RbBa2RuO5 [Immm]
functional: r2SCAN
electron effective mass me* along the a direction: 1.6 m0
electron effective mass along the c axis: 30 m0
electron effective mass along b: 44 m0

C₁₀H₁₄N₂O₅ [P1]
functional: r²SCAN+rVV10
effective mass of electrons at an angle of 28° to [111]: 11 m0
effective mass of electrons at an angle of 13° to [11̄1̄]: 13 m0